Computed values

GGA-PBEsol predicts that tetragonal Hf3NbPd2 (space group P4mm, No. 99) has an elastic tensor component C33 of 170.8 GPa, an elastic tensor component C44 of 81.78 GPa, a direction-averaged Drude plasma frequency of 3.768 eV, a Drude plasma frequency for light polarized in the basal plane of 4.066 eV, a Drude ħω_p (c-axis component) of 3.086 eV and an orientation-averaged ρλ product of 16.02 10⁻¹⁶ Ω m². HSE gives monoclinic VPtGe (space group P21/m, No. 11) (+4.5% biaxial strain in the (100) plane) a calculated Eg of 0.00 eV.